DFT-PBE predicts that LiOsO3 in R-3c (-0.75% biaxial strain in the (0001) plane) has a strain component in the direction normal to (0001) of 0.898 %.